First-principles data

- Tl5ScLu4 (P4/mmm): PET-OMat-S (machine-learned potential) (remark: doubtful: it relaxed to a cell whose proportions differ from the given one's by over 8%) volume 25.5 Å³/atom
- NiCo2Mn (P4/mmm): DFT (PBEsol) volume 10.3 Å³/atom
- BiMg5Ga2 (I4/mmm), +0.8% biaxial strain in the (001) plane: PET-OMAD-S (machine-learned potential) volume 21.7 Å³/atom
- V2Sn2PtS10 (P-3m1): r²SCAN+D3(BJ) volume 20.0 Å³/atom
- Ni2Pt3 (P-1), spins ferromagnetic: r2SCAN meta-GGA volume 13.7 Å³/atom
- In2Al2BP5 (Cm), -1.2% biaxial strain in the (010) plane: DFT (PBEsol) volume 19.8 Å³/atom
- PdFeTi2Sb2 (I-42d), at 5 GPa: r2SCAN meta-GGA volume 17.6 Å³/atom
- Rh4SmLaSi4 (Cmmm), +1% biaxial strain in the (010) plane: DFT (PBEsol) volume 17.0 Å³/atom